Within r2SCAN meta-GGA, an In atom (bonded to 5 O at 2.06 to 2.23 Å) in amorphous InGaZnO4 of low density (4.75 g/cm³) (defect-free, quenched sample 1) (remark: such values missed their lab check, which had only other elements; a learned potential made the glass) is found to have a quadrupole coupling C_Q of ¹¹⁵In of 427 MHz and a field-gradient asymmetry η of 0.02.